YSc3InN5 (Cm) | PBEsol | formation energy -1.6 eV per atom
Pd₂CaAs₂ (I4/mmm, #139), (001) biaxial strain, ε = +1% | PBEsol | strain normal to the (001) plane -1.115 %
LaNiAg (P-62m) | PBE (remark: without LO-TO splitting) | highest zone-center phonon frequency 192 cm⁻¹
Bi₂TaK₃O₉ (P4/mmm, #123) | PBEsol | formation energy -1.7 eV per atom